Calculated properties

Formula  Symmetry  Theory  Calculated band gap [eV]
Ga2O2Zn  Pnnm  hybrid DFT (HSE06)  0.38
Cl6CoTh  C2/c  r2SCAN+U+rVV10  3.13
AlO4SbSr  P21/c  DFT (r2SCAN)  3.17
Mn5(HAsO4)2(AsO4)2·4H2O  C2/c  r2SCAN+U  2.64
InAlSe2S  P61  r2SCAN+rVV10  2.40
Co2SiO4 (cobalt orthosilicate)  I-42d  DFT (r2SCAN)  1.88
AgAsMoS  P63mc  hybrid DFT (HSE06)  0.65
Ir16Sc6Si7  Fm-3m  DFT (r2SCAN)  0.00
Bi15Ca38Mn7N15  P4/mmm  DFT-PBEsol  0.00
P5Ti2V3  R-3m  r2SCAN+rVV10  0.00
BaBiCuF7  P21/c  DFT (r2SCAN)  1.47
double perovskite BiBr6Cs2Na  -  HSEsol  3.81
Cu2Mg2O3  Pm  DFT (r2SCAN)  0.00
BaPtTe3Zn  P4/nmm  DFT (r2SCAN)  0.00
WFeSi  F-43m  DFT-PBEsol  0.00
BN5Si3  P63/mmc  DFT (r2SCAN)  3.13